Simulation summary

Pd2Si (space group P-62m), C trapped at a vacancy of Pd, the lowest of the inequivalent Pd sites
functional: PBEsol on rescaled r2SCAN geometries
remark: not checked against measurements
log₁₀ c_v for 50% C trapping at 100 °C (c_v in vacancies per host atom): -3.2
log₁₀ c_v for 50% C trapping at 400 °C (c_v in vacancies per host atom): -2.2
log₁₀ c_v for 50% C trapping at 800 °C (c_v in vacancies per host atom): -1.8

IrO2 (space group P4_2/mnm), carbon trapped by the iridium vacancy
functional: RPBE on rescaled r2SCAN geometries
remark: not checked against measurements
log₁₀ c_v for 50% C trapping at 100 °C (c_v in vacancies per host atom): -55.3
log₁₀ c_v for 50% C trapping at 400 °C (c_v in vacancies per host atom): -30.8
log₁₀ c_v for 50% C trapping at 800 °C (c_v in vacancies per host atom): -19.4